Calculated properties

B3N2Zr6 (space group C2/m) by DFT (PBEsol) => ΔE_f -1.04 eV per atom
Be3MgPo4 (space group P-43m) by r2SCAN meta-GGA => ΔE_f -0.23 eV per atom
AsLa2O8V (space group I-4m2) by HSE06 hybrid DFT => ΔE_f -2.87 eV per atom
Cu2HfRb2Te4 (space group C2/m) by DFT (PBEsol) => ΔE_f -0.68 eV per atom
Ga3InSe3Te (space group Cm) by r2SCAN+D3(BJ) => ΔE_f -0.57 eV per atom
IrLaOSb (space group P4/nmm) by vdW-DF-C09 (remark: doubtful: it includes the strain energy of another functional's geometry) => ΔE_f -1.76 eV per atom
AuGaSe2 (space group I-42m) by HSE06 hybrid DFT => ΔE_f -0.44 eV per atom
MgO4SiZn (space group P2/m) by vdW-DF (remark: doubtful: it includes the strain energy of another functional's geometry) => ΔE_f -2.35 eV per atom